Formula & System & Functional & Remark & Result \\
\hline
reconstructed bare monoclinic HfO$_{2}$(001) with O then replaced by S at 0.9 per nm² & recoil ejection of HfS from the surface, outward kick normal to the surface on all of HfS including shared ligands, 5 Hf-O and 2 S-Hf bonds to the surface, Hf 0.88 Å below the highest atom, A = 1.06 nm², T = 0 K & r2SCAN meta-GGA & not checked against measurements & energy cost of removing a neutral HfS group with both fragment and surface held rigid 23.34 eV \\
non-crystalline In-Ga oxide of metal composition In:Ga = 1:2 & O atom (bonded to 2 In and 1 Ga; 3.86 Å from the defect) at interstitial H (charge +1; as a hydroxyl; nearest metals Ga at 2.4 Å, Ga at 2.5 Å, In at 2.6 Å, Ga at 2.9 Å and In at 3.3 Å) & r2SCAN meta-GGA & not checked against measurements; a learned potential made the glass; includes a lasting rearrangement of the glass; without the cell's charged background, about 0.2 eV higher per unit of positive charge; with the core hole its sign may differ & O 1s XPS binding energy shift (initial-state approximation) referenced to the mean of all O sites in the defect-free film -0.49 eV; initial-state ΔBE(O 1s) vs. the same atom without the defect -0.07 eV \\